Computed values

V_O + H near the interface of a-SiO2 on a-InGaZnO4, 0.3 angstroms inside the SiO2 (amorphous) from interface 1 | HISS (remark: one site in one model; not checked against measurements) | H binding energy at fixed charge state q = +1 (free-atom reference, positive = bound): 3.95 eV | detachment energy of hydrogen as a free atom when the Fermi level lies at the conduction band edge of amorphous InGaZnO4: 3.41 eV
undercoordinated Si site (three C neighbors, one dangling bond) to which H has been added near the boundary between SiO2 and 4H-SiC(1-100), interface 2, depth 0.4 Å on the 4H-SiC side | DFT-r2SCAN (remark: one site in one model; a nearby site is lower; a lower state of another sort isn't counted; a lower structure may be missing; the same calculation in HSE06 missed its lab check) | H binding energy at fixed charge state q = 0 (free-atom reference, positive = bound): 3.80 eV
Sn_Ga with added H near the a-Al2O3/a-InGa3Zn2O8 interface, 0.7 angstroms inside the InGa3Zn2O8 (amorphous) from interface 1 | HISS (remark: one site in one model; not checked against measurements) | H binding energy at fixed charge state q = +1 (free-atom reference, positive = bound): 2.21 eV | H binding energy at fixed charge state q = 0 (free-atom reference, positive = bound): 3.62 eV
an O vacancy with added H near the interface of amorphous Al2O3 on bixbyite In2O3(001), 0.1 Å into the amorphous Al2O3 from interface 1 | DFT-r2SCAN (remark: one site in one model; includes a wider rearrangement of the stack; the passivant doesn't stay bonded at the defect; not checked against measurements) | H binding energy at fixed charge state q = +1 (free-atom reference, positive = bound): 3.12 eV